amorphous Si3N4, reaction Si-N + NH3 → Si-NH2 + H-N of one molecule with one Si-N bond, at one 1.65 Å bond picked for a low transition state and for a low product, with the attacked Si bonded to 4 N, and the leaving N to 3 Si at angles of 118° and 132° to the bond by PBE0-D3(BJ) on r2SCAN+rVV10 geometries (remark: the same calculation in r2SCAN+rVV10 missed its lab check on reaction energies; a learned potential made the glass; the attacked bond doesn't fully break) => E(product) − E(empty glass) − E(free molecule) -0.48 eV
Si2Zr [Cmcm, orthorhombic], P on the Si site (PSi), 4c Si position, closest atom Si at 2.39 Å by PBEsol (remark: not checked against measurements) => formation energy relative to the most stable P site in the extreme Zr-rich limit, where a native defect has zero formation energy 0.00 eV, formation energy relative to the most stable P site in the extreme Si-rich limit, where a native defect has zero formation energy 0.03 eV, formation energy relative to the most stable P site, at the midpoint of the chemical potential range 0.00 eV
gas-phase ion-pair formation e⁻ + (CH2SiH2)3 → C3H11Si3⁺ (SMILES [CH]1[SiH2]C[SiH2]C[SiH2]1) (rearranged) + H⁻ + e⁻, parent molecule: 1,3,5-trisilacyclohexane by PBE0-D3(BJ)//ωB97X-D3(BJ) (remark: not checked against measurements) => reaction threshold energy from thermochemistry at 0 K 9.26 eV
polar orthorhombic (Pca21) Hf0.5Zr0.5O2 with Sc on 6.25% of the cation sites and compensating vacancies on 1.56% of the O sites, (001) film at -1% biaxial strain, one quasi-random Hf15Zr15Sc2O63 cell by r2SCAN+rVV10 => mass density 8.075 g cm⁻³, effective polar optical phonon frequency 318 cm^-1
amorphous indium-gallium oxide (2:1 In:Ga), Ga atom (bonded to 5 O; 2.50 Å from the defect) at interstitial H (charge -1; as a hydroxyl; nearest metals In at 2.5 Å, Ga at 2.5 Å, In at 2.6 Å, In at 2.6 Å and In at 2.9 Å) by HSE06 on r2SCAN geometries (remark: such values missed their lab check; a learned potential made the glass; it may ionize in a larger cell; metals trap two of the electrons, and in HSE06 such forms are almost never as stable as charge +1; includes a lasting rearrangement of the glass) => gallium-71 quadrupolar coupling C_Q 20.8 MHz
a-InGaZnO4 (cooling rate 270 K/ps), In atom (bonded to 6 O; 3.75 Å from the defect) at an O vacancy (charge 0; the missing O was bonded to 2 In and 1 Ga; nearest metals In at 1.7 Å, In at 1.8 Å, Ga at 2.4 Å, Ga at 3.5 Å and In at 3.7 Å) by r2SCAN (remark: not checked against measurements; a learned potential made the glass; includes a lasting rearrangement of the glass; with the core hole its sign may differ) => initial-state ΔBE(In 1s) vs. the In mean in the defect-free film 0.21 eV, initial-state In 1s core-level shift (CLS) from the same atom's binding energy in the pristine structure 0.05 eV
single layer of Ga2S3 adopting an α-In2Se3-type lattice, εxx = εyy = -1%, geometry optimized from a polar structure, bottom metal CN = 4, top metal CN = 6 by HSE06 on r2SCAN+rVV10 geometries (remark: not checked against measurements) => theoretical band gap Eg 2.71 eV
dissociative attachment of a free electron to ReBr5 (gas phase, products ReBr4⁻ and Br) by PBE0-D3(BJ)//ωB97X-D3(BJ) (remark: not checked against measurements) => reaction threshold energy from thermochemistry at 0 K -1.30 eV